{"formula": "amorphous SiO2 with 1.4 free OH per nm²", "case": "top Si atom (originally bonded to 4 O) carrying 1 HCOO (the surface has 1 H on its O atoms), cell area 1.45 nm²", "xc": "r²SCAN+rVV10", "remark": "a state may be metastable; one patch of a glass that a learned potential made; the site is in a strained three-membered ring; the surface is metastable, as it has a lower form", "outward displacement of the Si atom [Å]": -0.24}